{"compound": "Ba2LaAg5S6", "space_group": "C2/m, #12", "system": "S-site Te (TeS) (next to 5 Ag), 1 in 12", "method": "DFT-r2SCAN", "unit-cell parameter a [Å]": 14.19, "unit cell dimension b [Å]": 4.281, "unit-cell parameter c [Å]": 11.35, "⟨dNN⟩ (dopant site, 5-fold coordination) [Å]": 2.838, "ΔV/V (per-atom volumes) [%]": 2.603}
{"compound": "Nb13Au3", "space_group": "Pmmm, #47", "method": "DFT-r2SCAN", "unit-cell parameter a [Å]": 5.234, "unit cell dimension b [Å]": 5.235, "unit-cell parameter c [Å]": 10.46}
{"compound": "FePS", "space_group": "P2_1/c, #14", "system": "P-site Si (SiP), 25% Si", "method": "DFT-r2SCAN", "unit-cell parameter a [Å]": 5.544, "unit cell dimension b [Å]": 5.526, "unit-cell parameter c [Å]": 5.570, "⟨dNN⟩ (dopant site, 4-fold coordination) [Å]": 2.299, "ΔV/V (per-atom volumes) [%]": 1.890}
{"compound": "BeHg2Te3", "space_group": "P1, #1", "method": "DFT-r2SCAN", "unit-cell parameter a [Å]": 4.416, "unit cell dimension b [Å]": 7.725, "unit-cell parameter c [Å]": 11.74}
{"compound": "copper zinc tin sulfide", "space_group": "I-4, #82", "system": "Sn-site Lu (LuSn), 1 in 4", "method": "DFT-r2SCAN", "unit-cell parameter a [Å]": 5.403, "unit-cell parameter c [Å]": 10.93, "⟨dNN⟩ (dopant site, 4-fold coordination) [Å]": 2.531, "ΔV/V (per-atom volumes) [%]": 0.633}
{"compound": "MgCd2Zn3S6", "space_group": "P3m1, #156", "system": "S-site Se (SeS) (site 3 of 6), 1 in 24", "method": "DFT-r2SCAN", "unit-cell parameter a [Å]": 3.951, "unit-cell parameter c [Å]": 19.58, "⟨dNN⟩ (dopant site, 4-fold coordination) [Å]": 2.538, "ΔV/V (per-atom volumes) [%]": 0.584}
{"compound": "SrPtAl6", "space_group": "P4/mmm, #123", "system": "Pt-site Cu (CuPt), 1 in 4", "method": "DFT-r2SCAN", "unit-cell parameter a [Å]": 4.325, "unit-cell parameter c [Å]": 8.477, "⟨dNN⟩ (dopant site, 8-fold coordination) [Å]": 2.544, "ΔV/V (per-atom volumes) [%]": -0.710}
{"compound": "HfNbCoSi2", "space_group": "C2/m", "method": "DFT-r2SCAN", "unit-cell parameter a [Å]": 9.624, "unit cell dimension b [Å]": 3.817, "unit-cell parameter c [Å]": 9.189}
{"compound": "HfIr6Si4", "space_group": "P-6m2", "method": "DFT-r2SCAN", "unit-cell parameter a [Å]": 6.962, "unit-cell parameter c [Å]": 3.762}
{"compound": "BaPd2Al", "space_group": "Pmmn", "method": "DFT-r2SCAN", "unit-cell parameter a [Å]": 4.347, "unit cell dimension b [Å]": 6.989, "unit-cell parameter c [Å]": 6.294, "density [g/cc]": 6.551, "mean nearest-neighbour (NN) spacing [Å]": 2.763, "shortest interatomic distance [Å]": 2.567}
{"compound": "Pd2Au7", "space_group": "P-31m, #162", "method": "DFT-r2SCAN", "unit-cell parameter a [Å]": 5.011, "unit-cell parameter c [Å]": 7.017, "density [g/cc]": 17.32, "mean nearest-neighbour (NN) spacing [Å]": 2.848, "mean Pd–neighbor distance (12 nearest neighbors) [Å]": 2.870}
{"compound": "Sb2OSSe", "space_group": "C2/m", "method": "r2SCAN+D3(BJ)", "unit-cell parameter a [Å]": 11.21, "unit cell dimension b [Å]": 4.062, "unit-cell parameter c [Å]": 10.26, "density [g/cc]": 5.421, "mean nearest-neighbour (NN) spacing [Å]": 2.310, "angle β between the conventional lattice vectors a and c [°]": 103.8}
{"compound": "Ca2Pd3Ag", "space_group": "R-3m, #166", "method": "DFT-r2SCAN", "unit-cell parameter a [Å]": 5.528, "unit-cell parameter c [Å]": 13.22}
{"compound": "ZrTiSn2Se8", "space_group": "P3m1, #156", "method": "r2SCAN+D3(BJ)", "unit-cell parameter a [Å]": 3.755, "unit-cell parameter c [Å]": 24.63}
{"compound": "beta-tungsten", "system": "substitutional Mo impurity (MoW) (12-fold site), 1 in 32", "method": "DFT-r2SCAN", "unit-cell parameter a [Å]": 5.053, "⟨dNN⟩ (dopant site, 12-fold coordination) [Å]": 2.825, "ΔV/V (per-atom volumes) [%]": -0.052}
{"compound": "Cu3SbS4", "space_group": "P-43m, #215", "system": "S-site As (AsS), 25% As", "method": "DFT-r2SCAN", "unit-cell parameter a [Å]": 5.410, "⟨dNN⟩ (dopant site, 4-fold coordination) [Å]": 2.410, "ΔV/V (per-atom volumes) [%]": 2.149}